When the gas-phase dissociative electron attachment e⁻ + SOCl → SCl⁻ + O is calculated with B2GP-PLYP-D3(BJ)//ωB97X-D3(BJ) (remark: not checked against measurements), the thermochemical onset at 0 K is 2.29 eV.

When vacant O site near the boundary between non-crystalline SiO2 and non-crystalline InGaZnO4 (model 2) (0.4 Å into the amorphous SiO2 from interface 1, total charge +1, reaction: H in the O vacancy → the vacancy + H on a nearby anion) is calculated with HISS (remark: one path at one site in one model; an end point may not be fully relaxed; may include a change elsewhere in the stack; the products have a lower arrangement; not checked against measurements), the ΔE = E_final − E_initial is 2.44 eV.

When ZrO2:(Y,F) in the polar Pca2₁ phase, 3.12% cation-site Y and 1.56% anion-site F (unstressed, disorder represented by a single Zr31YO63F quasirandom cell) is calculated with HSE06 (remark: not checked against measurements), the average high-frequency dielectric constant ε_∞ is 4.63.

We ran r2SCAN on the metal-to-metal interface of bcc W(110) with an interfacial F dose of 3.5 × 10¹⁴ at/cm² (bottom layer named first, in-plane close-packed directions parallel) (remark: an idealized interface) and found that its average QTAIM (Bader) charge of the interlayer F atoms is -0.78 e and its closest F-W approach is 2.13 Å.